[MACE-MPA-0 (machine-learned potential)] Ag4RuY5 (P4/mmm): bulk modulus B_0 = 69 GPa
[DFT-PBEsol] W4VNb5 (P4/mmm): bulk modulus B_0 = 234 GPa
[PET-OMat-S (machine-learned potential)] NbZr4C4 (I4/m): bulk modulus B_0 = 183 GPa
[DFT-PBEsol] Mg4Cu5Zn (P4/mmm): bulk modulus B_0 = 84 GPa
[DFT-r2SCAN] BaPtO3 (C2/m): bulk modulus B_0 = 84 GPa
[SevenNet-0 (machine-learned potential)] CsLaTe2 (R-3m): bulk modulus B_0 = 20 GPa
[rVV10] Bi2NiF8 (C2/m) (remark: not the ground state): bulk modulus B_0 = 58 GPa
[MACE-MPA-0 (machine-learned potential)] ordered Ba0.5Ca0.5P (P-6m2): bulk modulus B_0 = 48 GPa
[SevenNet-0 (machine-learned potential)] Sn2CdMgO6 (R3): bulk modulus B_0 = 132 GPa
[PET-OMAD-S (machine-learned potential)] Mo4Zn3MgO16 (C2): bulk modulus B_0 = 142 GPa
[PET-OMat-S (machine-learned potential)] CuZnAs (P63mc): bulk modulus B_0 = 69 GPa
[PET-OMAD-S (machine-learned potential)] Al4InScN6 (Cm): bulk modulus B_0 = 173 GPa
[PET-MAD-S 1.6 (machine-learned potential)] Ga4Al4As6BiSb (Pm): bulk modulus B_0 = 59 GPa
[DFT-PBEsol] Pd2SrAsP3 (Imm2): bulk modulus B_0 = 97 GPa
[SevenNet-0 (machine-learned potential)] La2YIrO7 (Ama2): bulk modulus B_0 = 125 GPa
[DFT-PBEsol] CsKCa2Bi2 (P4mm): bulk modulus B_0 = 17 GPa
[PET-MAD-S 1.6 (machine-learned potential)] In2Au6SnSb (Pmm2): bulk modulus B_0 = 82 GPa
[SevenNet-l3i5 (machine-learned potential)] GaAgMg2Se3S (Cm): bulk modulus B_0 = 48 GPa
[PET-OMat-S (machine-learned potential)] GaCuHf2 (Fm-3m): bulk modulus B_0 = 127 GPa
[MACE-MPA-0 (machine-learned potential)] HfCa6O8 (Fm-3m): bulk modulus B_0 = 103 GPa
[DFT-PBEsol] La2Pt2SbP (P3m1): bulk modulus B_0 = 107 GPa
[DFT-PBEsol] Sn2GeSe4 (C2/m): bulk modulus B_0 = 47 GPa
[MACE-MPA-0 (machine-learned potential)] Ni8Nb (I4/mmm): bulk modulus B_0 = 210 GPa
[DFT-PBEsol] Al3PtSr (Fmm2): bulk modulus B_0 = 81 GPa